Crystal, Space group, Theory, Remark, Result
orthorhombic Ag5Pd, Cmmm, r²SCAN, -, formation energy from the elements -0.1 eV atom⁻¹
orthorhombic CuLa2Si, Amm2, r²SCAN, -, La 5d PDOS at EF (states/eV/La atom) 0.88; La 4f PDOS at EF (states/eV/La atom) 0.072; Cu 3d PDOS at EF (states/eV/Cu atom) 0.082; Si 3p PDOS at EF (states/eV/Si atom) 0.26
trigonal PdPmSbO6, P-31c, r²SCAN, -, in-plane (ab) electron effective mass 2.7 m_0; electron mass parallel to the c-axis 3.6 m_0
monoclinic MnCaI4, C2/m, r²SCAN+U+rVV10 shifted to the HSE06 gap, -, refractive index extrapolated to infinite wavelength 2.05; electronic part of the relative permittivity (εel) 4.21; refractive index n (λ = 589 nm) 2.12; Δn(λ → ∞) 0.036; birefringence Δn at 589 nm 0.043; Abbe no. 20
rhombohedral InPtGe, R-3m, r²SCAN, -, volume-specific absorption cross-section σ_abs/V of a small sphere in H₂O (400–700 nm) 17 μm²/μm³; volume-specific absorption cross-section σ_abs/V of a small sphere in H₂O (700–1350 nm) 4.9 μm²/μm³
monoclinic AlAu5, C2/m, r²SCAN, -, average partial charge on gold by Bader partitioning -0.41 e; average partial charge on aluminum by Bader partitioning 2.04 e
triclinic AuLa3S6, P-1, r²SCAN+rVV10, -, 45 component of the elastic stiffness tensor in Voigt notation 1.2 GPa; 46 component of the elastic stiffness tensor in Voigt notation -5.7 GPa; 56 component of the elastic stiffness tensor in Voigt notation -1.3 GPa
rhombohedral Mo6LiS8, R-3, r²SCAN, -, shortest Li–S distance 2.41 angstrom; shortest Mo–S distance 2.42 angstrom
trigonal OsCuF6, P-31c, r²SCAN, -, formation energy from the elements -1.9 eV atom⁻¹
La8CuIn2, C2/m, r²SCAN, "metallic, and in good metals electrons carry most of the heat", B/G 2.54; longitudinal acoustic velocity 2.96 km s⁻¹; transverse speed of sound 1.51 km s⁻¹; average elastic wave velocity vm 1.69 km s⁻¹; T_Debye 159 K; minimum phonon thermal conductivity 0.33 W/m-K
orthorhombic Sn2Ca5P6, Pbam, r²SCAN shifted to the HSE06 gap, -, refractive index extrapolated to infinite wavelength 3.03; electronic part of the relative permittivity (εel) 9.17; refractive index n (λ = 589 nm) 3.60; Δn(λ → ∞) 0.158; birefringence Δn at 589 nm 0.228; direct optical absorption onset E_onset at 1 μm⁻¹ 1.46 eV
La3Te2S, C2/m, r²SCAN+rVV10, -, formation energy from the elements -2.0 eV atom⁻¹